First-principles data

At the r2SCAN meta-GGA level, K4Ti3S14 (C2/c) shows a mean Bader charge (K) of 0.85 e, a mean Bader charge (Ti) of 1.79 e and a mean Bader charge (S) of -0.63 e. According to r2SCAN+rVV10, C11H14ClN3O2S (P-1) has a mean Bader charge (C) of 0.34 e, a mean Bader charge (H) of 0.18 e, a mean Bader charge (O) of -1.25 e, a mean Bader charge (N) of -1.31 e, a mean Bader charge (S) of 0.36 e and a mean Bader charge (Cl) of -0.25 e. According to r2SCAN+U, Cs2NaPuCl6 (Fm-3m) has a mean Bader charge (Cs) of 0.89 e, a mean Bader charge (Na) of 0.88 e, a mean Bader charge (Pu) of 2.04 e and a mean Bader charge (Cl) of -0.79 e. According to r2SCAN meta-GGA, Pd9Zr2Te (P4/mmm) has a mean Bader charge (Zr) of 1.82 e, a mean Bader charge (Pd) of -0.42 e and a mean Bader charge (Te) of 0.12 e. At the r2SCAN meta-GGA level, AuPt (R-3m) shows a mean Bader charge (Pt) of -0.06 e and a mean Bader charge (Au) of 0.06 e. At the r2SCAN+U level, CeAc2CoO6 (P21/c) shows a mean Bader charge (Ce) of 2.26 e, a mean Bader charge (Co) of 1.39 e, a mean Bader charge (Ac) of 2.26 e and a mean Bader charge (O) of -1.36 e. According to r2SCAN meta-GGA, ZnSn2O10P2 (Fdd2) has a mean Bader charge (Zn) of 1.40 e, a mean Bader charge (Sn) of 2.68 e, a mean Bader charge (P) of 3.89 e and a mean Bader charge (O) of -1.45 e. At the r2SCAN meta-GGA level, Ga2Ti5As (Amm2) shows a mean Bader charge (Ti) of 1.06 e, a mean Bader charge (Ga) of -1.73 e and a mean Bader charge (As) of -1.86 e. According to r2SCAN meta-GGA, NdNaP4O12 (P21/c) has a mean Bader charge (Na) of 0.91 e, a mean Bader charge (Nd) of 2.41 e, a mean Bader charge (P) of 3.88 e and a mean Bader charge (O) of -1.57 e. At the r2SCAN meta-GGA level, TaGdBa2O6 (Fm-3m) shows a mean Bader charge (Ba) of 1.59 e, a mean Bader charge (Gd) of 2.12 e, a mean Bader charge (Ta) of 3.00 e and a mean Bader charge (O) of -1.38 e. According to r2SCAN meta-GGA, RhFe8Nb3 (P3m1) has a mean Bader charge (Nb) of 1.00 e, a mean Bader charge (Fe) of -0.28 e and a mean Bader charge (Rh) of -0.79 e. According to r2SCAN meta-GGA, Ga2Ru3Nb (P4/mmm) has a mean Bader charge (Nb) of 1.34 e, a mean Bader charge (Ru) of -0.77 e and a mean Bader charge (Ga) of 0.48 e. At the r2SCAN meta-GGA level, Sc5Mn2C7 (Cmmm) shows a mean Bader charge (Sc) of 1.67 e, a mean Bader charge (Mn) of 0.76 e and a mean Bader charge (C) of -1.41 e. According to r2SCAN meta-GGA, Y3NiAl5 (P-62m) has a mean Bader charge (Y) of 1.50 e, a mean Bader charge (Ni) of -1.98 e and a mean Bader charge (Al) of -0.50 e. At the r2SCAN meta-GGA level, Au4AgHf (C2/m) shows a mean Bader charge (Hf) of 1.90 e, a mean Bader charge (Ag) of 0.21 e and a mean Bader charge (Au) of -0.53 e. At the r2SCAN meta-GGA level, IrMnSi (Pnma) shows a mean Bader charge (Mn) of 0.93 e, a mean Bader charge (Ir) of -2.05 e and a mean Bader charge (Si) of 1.12 e.